Formula & Symmetry & Case & Method & Remark & Result \\
\hline
dinickel silicide & Fm-3m & (110) face, 13.2 Å thick & GGA-PBE & - & surface energy γ 1.6 J/m^2 \\
MoWTe$_4$ & Cm & 2D form, 2-layer & HSE & doubtful & valence band maximum below the vacuum level 5.0 eV \\
wurtzite aluminum arsenide & P6$_3$mc & (10-10) face, 13.8 Å thick & DFT-LDA & - & surface energy γ 0.8 J/m^2 \\
fluorite-type cobalt disilicide & Fm-3m & (111) face, 9.3 Å thick & GGA-PBEsol & - & DOS within ~0.2 eV of E$_F$ 0.716 states/eV per atom \\